crystal & method & remark & activation barrier from the separately adsorbed reactants [eV] \\
\hline
surface reaction Al(CH₃)₂(ads) + RuCl₄(ads) → Al(CH₃)₂Cl(ads) + RuCl₃(ads) on Ru(0001) & optB88-vdW//rev-vdW-DF2 & the same calculation in rev-vdW-DF2 missed its lab check; only an estimate, as no saddle converged & 0.47 \\